Computed values

## strontium dysprosium molybdenum oxide (Sr₂DyMoO₆) in P2₁/c
r2SCAN+U results
electron effective mass me* along the b direction: 0.68 m₀
electron effective mass along a: 0.75 m₀
effective mass of electrons along the ab-plane normal: 10 m₀